DFT results

Task: estimate the HISS result for Al3In5 (Amm2) (remark: doubtful: the cell and its end members may not have kept one structure).
Answer: ΔH_mix from the P63/mmc end members Al and In 158.3 meV atom⁻¹